Calculated properties

(101)-oriented alpha-cristobalite SiO₂ with a silanol number of 4.9 OH/nm2 (all single silanols), reaction Ga-O-H* + ZnEt2 → Ga-O-ZnEt* + C2H6 (next cycle's ligand exchange; following O-H* + GaMe3 → O-GaMe2* + CH4 and then O-GaMe2* + H2O → O-GaMe(OH)* + CH4 and then O-GaMe(OH)* + H2O → O-Ga(OH)2* + CH4; the grafted Ga is bonded to one O and one OH of the surface), 1.63 nm² cell by RPBE//r²SCAN+rVV10 (remark: not checked against measurements; the starting surface has a lower form) -> adsorption energy prior to reaction (negative values indicate binding) 0.15 eV, energy of the separated products relative to the separated reactants -0.84 eV, ΔE (separated reactants → adsorbed products, before desorption) -0.62 eV, ΔE for desorption of the volatile product -0.22 eV
H-terminated Si(110) with one H per top-layer Si atom, reaction Si-H* + SiH3(NiPr2) → Si-SiH3* + HNiPr2 (ligand exchange on a hydrogen-ended surface), 1.25 nm² cell by ωB97M-V//r²SCAN+rVV10 with a CCSD(T) cluster correction (remark: not checked against measurements) -> adsorption energy prior to reaction, negative for binding -0.53 eV, overall reaction energy, from separated reactants to separated products 0.09 eV, reaction energy ΔE, separated reactants → adsorbed products (before desorption) -0.29 eV, energy cost of desorbing the gaseous product from the surface 0.38 eV
Ge(111) surface with each topmost Ge atom bonded to one H atom, etch step (*Ge)SiCl3 + HCl(g) → *GeH + SiCl4(g) (HCl breaking the last Si-Ge back bond), 1.25 nm² cell by r²SCAN+rVV10 (remark: not checked against measurements) -> pre-reaction adsorption energy (negative = favorable) -0.20 eV, energy of the separated products relative to the separated reactants -0.33 eV, energy of the adsorbed products relative to the separated reactants -0.59 eV, energy required to desorb the volatile reaction product 0.26 eV